the Σ3 (11 11 -1)/(115)[1-10] asymmetric tilt grain boundary in fcc Al by r2SCAN → shortest Al-Al contact 2.73 angstrom